First-principles data

lone zinc (Zn) atom on free-standing monolayer hexagonal BN with a single B vacancy whose 3 surrounding atoms are O-substituted, adsorbed state, relaxed; r2SCAN+rVV10 (remark: this method missed its lab check); distance from the sheet's mid-plane: 2.79 Å
one Pd atom on a free-standing pristine MoSe2 monolayer with the trigonal prismatic 1H structure, at the saddle point for penetration through the sheet; r2SCAN+rVV10; distance from the sheet's mid-plane: 0.29 Å; Bader charge on the Pd atom: -0.07 e; Hirshfeld atomic spin moment, Pd: 0.14 Bohr magnetons; total magnetisation: 0 Bohr magnetons; minimum Pd–Se distance: 2.41 Å; minimum Pd–Mo distance: 2.50 Å
Ti single atom on free-standing 1L 1H-MoS2 with an opposite-face S divacancy at minimum separation, at 4% biaxial tensile strain, at the saddle point for penetration through the sheet; r2SCAN+rVV10; distance from the sheet's mid-plane: 0.35 Å; Bader charge on the Ti atom: 0.88 e; Hirshfeld atomic spin moment, Ti: 0.29 Bohr magnetons; total magnetisation: 0 Bohr magnetons; minimum Ti–Mo distance: 2.18 Å; minimum Ti–S distance: 2.56 Å
one zirconium atom on an unsupported, defect-free monolayer of 1T-PtS2, at the saddle point for penetration through the sheet; r2SCAN+rVV10; distance from the sheet's mid-plane: 0.00 Å; Bader charge on the Zr atom: 2.11 e; Hirshfeld atomic spin moment, Zr: 0.00 Bohr magnetons; total magnetisation: 0 Bohr magnetons; minimum Zr–S distance: 2.48 Å; minimum Zr–Pt distance: 2.56 Å
single Ag atom on freestanding 1H-WSe2 monolayer with two adjacent Se column vacancies (four Se atoms missing), adsorbed state, relaxed; r2SCAN+rVV10 (remark: this method missed its lab check); distance from the sheet's mid-plane: 2.17 Å
one calcium atom on a free-standing, defect-free hexagonal BN monolayer, at the saddle point for penetration through the sheet; r2SCAN+rVV10; distance from the sheet's mid-plane: 0.10 Å; Bader charge on the Ca atom: 1.46 e; Hirshfeld atomic spin moment, Ca: 0.00 Bohr magnetons; total magnetisation: 0 Bohr magnetons; minimum Ca–N distance: 2.04 Å; minimum Ca–B distance: 2.55 Å
single Cl atom on a pristine freestanding hexagonal SiO2 bilayer, at its deepest site; r2SCAN+rVV10; distance from the midplane of the sheet: 0.00 Å; Cl Bader charge: -0.14 e; magnetic moment in the PAW sphere of Cl: 0.62 μB; minimum Cl(guest)–O(sheet) distance: 2.96 Å; minimum Cl(guest)–Si(sheet) distance: 3.42 Å; maximum displacement of the membrane atoms: 0.08 Å
one Mo atom on free-standing monolayer h-BN with a four-atom hole (one N and its three neighbours), where it lands; r2SCAN+rVV10 (remark: this method missed its lab check); distance from the sheet's mid-plane: 0.02 Å
Pd adatom on freestanding h-BN (monolayer) with a four-atom pore, made by removing one N and its three neighbours, with all 6 rim atoms replaced by O, at the saddle point for penetration through the sheet; r2SCAN+rVV10; distance from the sheet's mid-plane: 0.00 Å; Bader charge on the Pd atom: 0.05 e; Hirshfeld atomic spin moment, Pd: 0.00 Bohr magnetons; total magnetisation: 0 Bohr magnetons; minimum Pd–O distance: 2.57 Å; minimum Pd–B distance: 2.94 Å
one K atom adsorbed on freestanding graphene with an SW defect, at the saddle point for penetration through the sheet; r2SCAN+rVV10; distance from the sheet's mid-plane: 0.05 Å; Bader charge on the K atom: 0.74 e; Hirshfeld atomic spin moment, K: 0.01 Bohr magnetons; total magnetisation: 1 Bohr magnetons; minimum K–C distance: 2.18 Å; deformation energy, E_def, of the 2D sheet: 9.86 eV
single Na atom on freestanding monolayer h-BN with a tetravacancy (one B and its three nearest neighbours missing), adsorbed state, relaxed; r2SCAN+rVV10 (remark: this method missed its lab check); distance from the sheet's mid-plane: 1.33 Å
single Rh atom on unsupported 1H-phase MoS2 monolayer with a pore left by removing one Mo and its full shell of six S, most stable binding configuration; r2SCAN+rVV10; distance from the sheet's mid-plane: 0.06 Å; Bader charge on the Rh atom: -0.42 e; Hirshfeld atomic spin moment, Rh: 0.06 Bohr magnetons; total magnetisation: 1 Bohr magnetons; minimum Rh–S distance: 2.23 Å; minimum Rh–Mo distance: 2.40 Å